Simulation summary

Q: What does RPBE ΔSCF on r²SCAN+rVV10 geometries give for a Cl atom (in ClSi; bonded to Si) of reacted SiCl4 (split into ClSi (on Ta) and 3 × Cl (on Ta)) on bare Ta(110) (coverage 0.81 per nm²) (remark: its lab check passed, but had no case like this; other products may be lower)?
A: The Cl 2p3/2 core-level binding energy relative to E$_{F}$ (calibrated against one experimental peak) is 198.92 eV.

Q: What does r²SCAN ΔSCF on r²SCAN+rVV10 geometries give for a Cl atom (bonded to 2 Ga of the surface) of reacted SiMe3Cl (split into C3H9Si (on O) and Cl (on Ga)) on bare β-Ga2O3(010) (coverage 0.73 per nm²) (remark: its lab check passed, but had no case like this; the surface is metastable, as it has a lower form; other products may be lower)?
A: The BE(Cl 2p3/2) relative to E$_{vac}$ of the surface prior to adsorption (single-line experimental calibration) is 205.37 eV.

Task: estimate the r²SCAN ΔSCF on r²SCAN+rVV10 geometries result for a Cl atom (in Cl3Si; bonded to Si, and to Cu of the surface) of reacted SiCl4 (split into Cl3Si (on Cu and O) and Cl (on Cu)) on clean Cu$_{2}$O(111) slab (θ = 0.81 nm⁻²) (remark: its lab check passed, but had no case like this; another termination may be more stable; the surface is metastable, as it has a lower form; includes a rearrangement of the slab; other products may be lower; less sure, as electrons probably drifted into a level that the hole pulls down).
Answer: BE(Cl 2p3/2) relative to E$_{vac}$ of the surface prior to adsorption (single-line experimental calibration) 205.88 eV

Q: What does HSE06 ΔSCF on r²SCAN+rVV10 geometries give for a Cl atom (bonded to Mo, and to Y of the surface; Cl-Mo 2.42 Å, Cl-surface Y 3.08 Å) of intact adsorbed MoO2Cl2 on pristine bixbyite-type Y$_{2}$O$_{3}$(111) (θ = 0.52 nm⁻²) (remark: its lab check passed, but had no case like this; partly dissociated, with a bond stretched by over 18%; at best metastable, as a reacted form is lower)?
A: The BE(Cl 2p3/2) relative to E$_{vac}$ of the surface prior to adsorption (single-line experimental calibration) is 204.31 eV.

Q: What does r²SCAN ΔSCF on r²SCAN+rVV10 geometries give for a Cl atom (bonded to Zr; one of 4 alike) of intact adsorbed ZrCl4 on Si(100)-(2×1), with one F on each dimer atom (coverage 0.85 per nm²) (remark: its lab check passed, but had no case like this; at best metastable, as a reacted form is lower)?
A: The BE(Cl 2p3/2) relative to E$_{vac}$ of the surface prior to adsorption (single-line experimental calibration) is 204.86 eV.

Task: estimate the r²SCAN ΔSCF on r²SCAN+rVV10 geometries result for a Cl atom (in Cl3Zr; bonded to Zr, and to Ti of the surface; one of 3 alike) of the adsorbed product of the step ZrCl4 → ZrCl3* + Cl* on bare TiN(100) (coverage 0.86 per nm²) (remark: its lab check passed, but had no case like this; the product may have lower forms).
Answer: Cl 2p3/2 core-level binding energy relative to E$_{F}$ (calibrated against one experimental peak) 199.56 eV

Q: What does PBEsol ΔSCF on r²SCAN+rVV10 geometries give for a Cl atom (bonded to S; one of 2 alike) of intact adsorbed SOCl2 on Ir(111), with a quarter layer of O in fcc hollows (2×2) (coverage 0.98 per nm²) (remark: at best metastable, as a reacted form is lower)?
A: The Cl 2p3/2 core-level binding energy relative to E$_{F}$ (calibrated against one experimental peak) is 197.96 eV.

Q: What does r²SCAN ΔSCF on r²SCAN+rVV10 geometries give for a Cl atom (bonded to As of the surface) of reacted Cl2 (split into Cl (on As) and Cl (on Ga)) on clean GaAs(110) slab (θ = 0.74 nm⁻²) (remark: its lab check passed, but had no case like this; other products may be lower)?
A: The BE(Cl 2p3/2) relative to E$_{vac}$ of the surface prior to adsorption (single-line experimental calibration) is 203.68 eV.

Task: estimate the RPBE ΔSCF on r²SCAN+rVV10 geometries result for a Cl atom (bonded to 3 Au of the surface) of the adsorbed product of the step SiH2Cl2 → SiH2Cl* + Cl* on clean Au(111) surface (θ = 0.86 nm⁻²) (remark: its lab check passed, but had no case like this; the real surface's full reconstruction is left out; the product may have lower forms).
Answer: Cl 2p3/2 core-level binding energy relative to E$_{F}$ (calibrated against one experimental peak) 197.51 eV

Q: What does HSE06 ΔSCF on r²SCAN+rVV10 geometries give for a Cl atom (in Cl4H3N2Si2; bonded to Si; one of 4 alike) of the adsorbed product of the step N-Si(SiCl3)Cl2* + N2H4 → N-Si(SiCl3)Cl(NHNH2)* + HCl (earlier: Si2Cl6 binds at N-H and loses Cl as HCl; SiCl3 = trichlorosilyl) on β-Si$_{3}$N$_{4}$(0001) (6.0 NH$_{2}$/nm², 6.0 NH/nm²) (θ = 0.67 nm⁻²) (remark: its lab check passed, but had no case like this; the product may have lower forms)?
A: The BE(Cl 2p3/2) relative to E$_{vac}$ of the surface prior to adsorption (single-line experimental calibration) is 204.65 eV.

Task: estimate the r²SCAN ΔSCF on r²SCAN+rVV10 geometries result for a Cl atom (bonded to Si of the surface) of the adsorbed product of the step HfCl4 → HfCl3* + Cl* on bare α-quartz SiO2(0001), closed by siloxane bridges (coverage 0.70 per nm²) (remark: its lab check passed, but had no case like this; the product may have lower forms).
Answer: BE(Cl 2p3/2) relative to E$_{vac}$ of the surface prior to adsorption (single-line experimental calibration) 205.62 eV

Task: estimate the r²SCAN ΔSCF on r²SCAN+rVV10 geometries result for a Cl atom (bonded to B; one of 2 alike) of intact adsorbed BCl3 on fluorinated monoclinic HfO$_{2}$(001) surface with 7.6 bridging F atoms per nm² (θ = 0.95 nm⁻²) (remark: its lab check passed, but had no case like this; one of several forms of this termination; the surface is metastable, as it has a lower form; partly dissociated, with a bond stretched by over 18%).
Answer: BE(Cl 2p3/2) relative to E$_{vac}$ of the surface prior to adsorption (single-line experimental calibration) 204.30 eV

Q: What does r²SCAN ΔSCF on r²SCAN+rVV10 geometries give for a Cl atom (in ClHSi; bonded to Si; accepting an H bond from O) of the adsorbed product of the step O-H* + O-SiHCl2* → (O)2SiHCl* + HCl (earlier: SiHCl3 binds at O-H and loses Cl as HCl) on hydroxyl-covered (0001) face of alpha-Al$_{2}$O$_{3}$ bearing 15.3 bridged OH groups per square nanometre (θ = 0.73 nm⁻²) (remark: its lab check passed, but had no case like this; the product may have lower forms)?
A: The BE(Cl 2p3/2) relative to E$_{vac}$ of the surface prior to adsorption (single-line experimental calibration) is 203.06 eV.

Q: What does PBEsol ΔSCF on r²SCAN+rVV10 geometries give for a surface Cl atom (bonded to Si of the adsorbate; 3.5 Å above the adsorbate-free surface's top heavy atom) beside reacted SiH2I2 (split into ClH2ISi (with Cl from the slab, with no bond to the surface) and I (on Ge)) on Si0.5Ge0.5(100)-(2×1), with one Cl on each dimer atom (coverage 0.82 per nm²) (remark: its lab check passed, but had no case like this; one random arrangement of the alloy; other products may be lower)?
A: The BE(Cl 2p3/2) relative to E$_{vac}$ of the surface prior to adsorption (single-line experimental calibration) is 205.19 eV.

Task: estimate the PBEsol ΔSCF on r²SCAN+rVV10 geometries result for a Cl atom (bonded to 3 F, and to O of the surface) of intact adsorbed ClF3 on bare monoclinic ZrO2(-111) (coverage 0.75 per nm²) (remark: its lab check passed, but had no case like this; at best metastable, as a reacted form is lower; less sure, as electrons probably drifted into a level that the hole pulls down).
Answer: BE(Cl 2p3/2) relative to E$_{vac}$ of the surface prior to adsorption (single-line experimental calibration) 208.20 eV

Q: What does PBEsol ΔSCF on r²SCAN+rVV10 geometries give for a Cl atom (in BCl2; bonded to B) of the adsorbed product of the step BCl3 → BCl2* + Cl* on bare Cu(111) (coverage 1.14 per nm²) (remark: its lab check passed, but had no case like this; the product may have lower forms)?
A: The Cl 2p3/2 core-level binding energy relative to E$_{F}$ (calibrated against one experimental peak) is 199.02 eV.

Task: estimate the r²SCAN ΔSCF on r²SCAN+rVV10 geometries result for a Cl atom (bonded to W, and to Rh of the surface; one of 2 alike) of intact adsorbed WCl6 on clean Rh(111) surface (θ = 1.01 nm⁻²) (remark: its lab check passed, but had no case like this; at best metastable, as a reacted form is lower).
Answer: Cl 2p3/2 core-level binding energy relative to E$_{F}$ (calibrated against one experimental peak) 198.49 eV

Q: What does r²SCAN ΔSCF on HSE06 geometries give for an added Cl atom (bonded to 3 In at 2.57 to 2.67 Å; 1.5 Å into the amorphous InGaZnO4 from the interface) at an O vacancy with added Cl (charge +1; 1.5 Å into the amorphous InGaZnO4 from the interface) in a stack of amorphous SiO2 on amorphous InGaZnO4 (remark: atoms' shifts narrowly missed their lab check; one small model of the interface)?
A: The XPS binding energy of Cl 2p3/2 from the valence-band edge of amorphous InGaZnO$_{4}$, with single-line calibration to experiment is 198.49 eV.

Task: estimate the HSE06 ΔSCF on r²SCAN+rVV10 geometries result for a Cl atom (bonded to Mo, and to Ti of the surface; Cl-Mo 2.43 Å, Cl-surface Ti 2.65 Å) of intact adsorbed MoOCl4 on bare anatase TiO2(101) (coverage 0.86 per nm²) (remark: its lab check passed, but had no case like this; partly dissociated, with a bond stretched by over 18%; at best metastable, as a reacted form is lower).
Answer: BE(Cl 2p3/2) relative to E$_{vac}$ of the surface prior to adsorption (single-line experimental calibration) 204.20 eV

Q: What does PBEsol ΔSCF on r²SCAN+rVV10 geometries give for a Cl atom (bonded to Al, and to Ga of the surface) of intact adsorbed AlMe2Cl on bare GaN(10-10) (coverage 1.01 per nm²) (remark: its lab check passed, but had no case like this; at best metastable, as a reacted form is lower)?
A: The BE(Cl 2p3/2) relative to E$_{vac}$ of the surface prior to adsorption (single-line experimental calibration) is 204.37 eV.

Q: What does r²SCAN ΔSCF on r²SCAN+rVV10 geometries give for a Cl atom (in ClH2Si; bonded to Si) of reacted SiH2Cl2 (split into ClH2Si (on O) and Cl (on Zn)) on hydroxylated wz-ZnO(0001) (5.6 μ-OH nm⁻²) (θ = 0.92 nm⁻²) (remark: its lab check passed, but had no case like this; the slab has an unscreened polarization field; the slab's own field lowers the top's lines by roughly 0.2 eV against the substrate's; other products may be lower)?
A: The BE(Cl 2p3/2) relative to E$_{vac}$ of the surface prior to adsorption (single-line experimental calibration) is 203.16 eV.

Task: estimate the r²SCAN ΔSCF on r²SCAN+rVV10 geometries result for a Cl atom (bonded to 2 Al of the surface) of reacted TaCl5 (split into Cl4Ta (on Al and N) and Cl (on Al)) on clean AlN(10$\bar{1}$0) slab (θ = 1.08 nm⁻²) (remark: its lab check passed, but had no case like this; other products may be lower).
Answer: BE(Cl 2p3/2) relative to E$_{vac}$ of the surface prior to adsorption (single-line experimental calibration) 203.59 eV

Q: What does r²SCAN ΔSCF on r²SCAN+rVV10 geometries give for a Cl atom (bonded to 3 Co of the surface; one of 2 alike) of reacted AlMeCl2 (split into CH3Al (on Co) and 2 × Cl (on Co)) on clean Co(0001) surface (θ = 1.19 nm⁻²) (remark: its lab check passed, but had no case like this; other products may be lower)?
A: The Cl 2p3/2 core-level binding energy relative to E$_{F}$ (calibrated against one experimental peak) is 198.71 eV.

Q: What does PBEsol ΔSCF on r²SCAN+rVV10 geometries give for a Cl atom (bonded to Al of the surface) of the adsorbed product of the step TaCl5 → TaCl4* + Cl* on clean Al(111) surface (θ = 0.91 nm⁻²) (remark: its lab check passed, but had no case like this; the product may have lower forms)?
A: The Cl 2p3/2 core-level binding energy relative to E$_{F}$ (calibrated against one experimental peak) is 198.13 eV.